Simulation summary

Ni5O6 (C2/m), at 300 K by r²SCAN+U -> frequency below which phonons contribute 50% of κL in 100 nm grains 112 cm⁻¹, frequency below which phonons contribute 90% of κL in 100 nm grains 243 cm⁻¹
tetragonal ZrCuSiP (No. 129), p-type carriers by HSE06 + spin-orbit coupling -> Seebeck coefficient α for a doping density of 1e+18/cm³ at 600 K -11 uV/K, Seebeck coefficient α for a doping density of 1e+19/cm³ at 600 K -11 uV/K, Seebeck coefficient α for a doping density of 1e+20/cm³ at 600 K -12 uV/K, Seebeck coefficient α for a doping density of 1e+21/cm³ at 600 K -11 uV/K